Computed values

Sc2PdCu (Fm-3m), neutral Pd-on-Sc antisite, 32-atom cell | MS0 | electronic density of states near the Fermi level (within about 0.4 eV): 0.624 states/eV per atom
AlWTi<sub>2</sub> (Fm-3m, cubic) | rev-vdW-DF2 | electronic density of states near the Fermi level (within about 0.4 eV): 0.688 states/eV per atom
Ga<sub>6</sub>Zr<sub>10</sub>N (P-31m, trigonal), neutral zirconium-site vacancy (V<sub>Zr</sub>) (site 3 of 3), 34-atom cell | DFT (r2SCAN) | electronic density of states near the Fermi level (within about 0.4 eV): 0.754 states/eV per atom
Nb<sub>4</sub>SiC<sub>2</sub>P (P-6m2, hexagonal), arsenic incorporated on the silicon sublattice (As<sub>Si</sub>), 1 in 4 | DFT (PBEsol) | electronic density of states near the Fermi level (within about 0.4 eV): 0.338 states/eV per atom
Ni<sub>2</sub>Ba<sub>3</sub>O<sub>6</sub> (I4/mmm, tetragonal), cobalt incorporated on the nickel sublattice (Co<sub>Ni</sub>), 1 in 8 | DFT (PBEsol) (remark: doubtful: the cell isn't fully relaxed) | electronic density of states near the Fermi level (within about 0.4 eV): 0.635 states/eV per atom | spin polarization near the Fermi level: -3.49 % | total spin moment m<sub>s</sub> of the cell: 8.969 μ_B | max. atomic spin moment m<sub>s</sub>: 1.956 μ_B
WTaS<sub>3</sub>Te (P1, triclinic) | DFT (LDA) | electronic density of states near the Fermi level (within about 0.4 eV): 0.462 states/eV per atom
La2Rh3Ni (R-3m) | HISS | electronic density of states near the Fermi level (within about 0.4 eV): 0.447 states/eV per atom
MoSc<sub>2</sub>Si<sub>2</sub> (P4/mbm, tetragonal), lutetium incorporated on the scandium sublattice (Lu<sub>Sc</sub>), 1 in 12 | DFT (PBEsol) | electronic density of states near the Fermi level (within about 0.4 eV): 0.615 states/eV per atom
ZrHf<sub>2</sub>N (Pnna, orthorhombic), neutral nitrogen-site vacancy (V<sub>N</sub>), 32-atom cell | DFT (PBEsol) | electronic density of states near the Fermi level (within about 0.4 eV): 0.669 states/eV per atom
Cr<sub>2</sub>Mo (Fd-3m, cubic), vanadium incorporated on the chromium sublattice, 1 in 16 | DFT (r2SCAN) | electronic density of states near the Fermi level (within about 0.4 eV): 1.223 states/eV per atom
Ti<sub>3</sub>CN<sub>2</sub> (P4/nmm, tetragonal) | hybrid DFT (HSE06) | electronic density of states near the Fermi level (within about 0.4 eV): 0.273 states/eV per atom
AlRu<sub>2</sub>Si (P4/mmm, tetragonal), copper incorporated on the ruthenium sublattice (Cu<sub>Ru</sub>), 1 in 16 | hybrid DFT (HSE06) | electronic density of states near the Fermi level (within about 0.4 eV): 0.177 states/eV per atom
GaNb<sub>6</sub>Ti (Amm2, orthorhombic), zirconium incorporated on the titanium sublattice (Zr<sub>Ti</sub>), 1 in 4 | hybrid DFT (HSE06) | electronic density of states near the Fermi level (within about 0.4 eV): 0.815 states/eV per atom
Ti<sub>3</sub>HfAs<sub>2</sub>P<sub>2</sub> (P3m1, trigonal) | vdW-DF-cx | electronic density of states near the Fermi level (within about 0.4 eV): 0.384 states/eV per atom
Hg<sub>3</sub>Pd<sub>6</sub>Mg<sub>3</sub>LaSr<sub>2</sub> (F222, orthorhombic) | MS2 | electronic density of states near the Fermi level (within about 0.4 eV): 0.427 states/eV per atom
In<sub>2</sub>AgZr (P4/mmm, tetragonal) | DFT (r2SCAN) | electronic density of states near the Fermi level (within about 0.4 eV): 0.365 states/eV per atom
nickel monoaluminide (I4<sub>1</sub>/amd, tetragonal), copper incorporated on the nickel sublattice (Cu<sub>Ni</sub>), 1 in 18 | DFT (PBEsol) | electronic density of states near the Fermi level (within about 0.4 eV): 0.258 states/eV per atom
Ga4NP3 (Pmm2) | DFT (PBEsol) | electronic density of states near the Fermi level (within about 0.4 eV): 0.024 states/eV per atom
HfPd14Al (P4/mmm), neutral C interstitial, 32-atom cell | r2SCAN+SOC | electronic density of states near the Fermi level (within about 0.4 eV): 0.774 states/eV per atom
Li2ZnSi (P-3m1) | BEEF-vdW | electronic density of states near the Fermi level (within about 0.4 eV): 0.078 states/eV per atom
InRh<sub>2</sub>La<sub>2</sub> (P4/mbm, tetragonal), cerium incorporated on the lanthanum sublattice (Ce<sub>La</sub>), 1 in 12 | SOGGA | electronic density of states near the Fermi level (within about 0.4 eV): 0.728 states/eV per atom
ScHf2Zn3 (P4/mmm) | hybrid DFT (HSE06) | electronic density of states near the Fermi level (within about 0.4 eV): 0.462 states/eV per atom
Mo<sub>2</sub>WNb<sub>3</sub> (Cmmm, orthorhombic) | r2SCAN+SOC | electronic density of states near the Fermi level (within about 0.4 eV): 0.682 states/eV per atom
Nb<sub>4</sub>SrLi<sub>3</sub>O<sub>12</sub> (Im-3, cubic), phosphorus incorporated on the oxygen sublattice (P<sub>O</sub>), 1 in 24 | DFT (r2SCAN) | electronic density of states near the Fermi level (within about 0.4 eV): 0.103 states/eV per atom